First-principles data

Within PET-OMat-S+D3(BJ) (machine-learned potential), ordered BiSbS1.5Te1.25Se0.25 (space group Pm) is found to have a volume of 28.2 Å³ per atom. Be6TeS5 (space group Cm) was studied in DFT (PBEsol), where its mean electronic relative permittivity equals 5.900 and its long-wavelength refractive index (mean over directions) equals 2.429. Cu substituting for Co (6-fold site) in Zr4Co7Si6 (space group Im-3m) (1 in 14) was studied in DFT (PBEsol), where its substitution energy equals 1.44 eV. A sheet of HfSnS2Se2 (space group Pm) (2 layers) was studied in DFT-LDA, where its work function equals 6.04 eV.